Simulation summary

Calculations on CaLa2S4 (space group I-42d) with r2SCAN yield a calculated energy gap of 2.5 eV. Experimentally, CaLa2S4 (Th3P4 type, I-43d) has a band gap of 2.7 eV (powder). With MACE-MPA-0 (machine-learned potential), we obtain for CaO2Zn (space group P3m1) a K0 of 90 GPa.